Calculated properties

r2SCAN meta-GGA predicts that NbCr2C2 (P-3m1) has a pressure derivative of the highest zone-centre vibrational frequency of 4.04 cm⁻¹ per GPa, a Grüneisen parameter γ of the highest Γ-point mode of 1.04, a dω/dP of the highest Raman-active mode of 4.04 cm⁻¹ per GPa, a minimum Grüneisen parameter of zone-center modes above 50 cm⁻¹ of 0.07 and a bulk modulus under hydrostatic pressure of 168 GPa.